DFT results

HfB2 [P6/mmm], Ta on Hf's site; r2SCAN (remark: not checked against measurements; may not be converged with the cell's size); Ta impurity formation energy, referenced to bulk Ta and bulk Hf: 1.02 eV
α-cristobalite SiO2(101) with 4.9 single silanols per nm², reaction O-SiHCl2* + H2 → O-SiH2Cl* + HCl (co-reactant's ligand exchange; following O-H* + SiHCl3 → O-SiHCl2* + HCl; the grafted Si is bonded to one O of the surface), 1.63 nm² cell; r2SCAN+rVV10; computed E$_{LUMO}$ − E$_{HOMO}$ of the thin slab before the step (surface states counted): 6.71 eV; computed thin-slab E$_g$ at the TS including surface states: 5.49 eV; computed energy gap of the reacted thin slab including surface states once any gaseous product has left: 6.34 eV
Si$_2$H$_6$* → SiH$_3$SiH$_2$* + H* on Ni/Si-terminated NiSi(111) with 1.3 iPr-amd per nm², 1.54 nm² cell, iPr-amd: N,N'-diisopropylacetamidinate; optB88-vdW//rev-vdW-DF2 (remark: the same calculation in rev-vdW-DF2 missed its lab check on clean surfaces' barriers; the layer rearranges into a higher form than its reference, and a lower one may exist; the barrier may be far too high, as the top wasn't joined to the reactant; any barrier to entering the layer is left out; no saddle, as the path falls straight to the products); top of the proposed energy profile, with the gas-phase reactant as the zero of energy: -0.10 eV
hydroxyl-covered monoclinic HfO$_2$($\bar{1}$11) with OH densities of 2.3 nm⁻² (terminal) and 2.3 nm⁻² (bridging), N atom (in C4H13N2OSn; bonded to 2 C and Sn, and to Hf of the surface) of the adsorbed product of the step O-Sn(NMe2)3* + H2O → O-Sn(NMe2)2(OH)* + HNMe2 (earlier: Sn(NMe2)4 binds at O-H and loses NMe2 as HNMe2), coverage = 0.76/nm2; r2SCAN on r2SCAN+rVV10 geometries (remark: the product may have lower forms); Bader charge on N in the ground state: -1.25 e; Bader charge of N with the core hole (hole charge included): -1.19 e; change in adsorbate Bader electron population from the ground state to the core-hole state (overestimates electron transfer): 0.23